First-principles data

Ca2Pd4AlGe3 (P-4m2, No. 115), In replacing Al, 1 in 4 by DFT-r2SCAN -> energy of substitution 0.5 eV
Ta2MoSi2C5 (P3m1, No. 156), Ga replacing Si (site 1 of 2), 1 in 8 by DFT-PBEsol -> energy of substitution 0.8 eV
Ag17Cu3 (P1, No. 1), Li replacing Ag (site 13 of 17), 1 in 34 by r2SCAN+rVV10 -> energy of substitution -0.4 eV
Ti2AgAl3 (C2/m), Cu substituting for Ag, 1 in 6 by r2SCAN+SOC -> energy of substitution -0.3 eV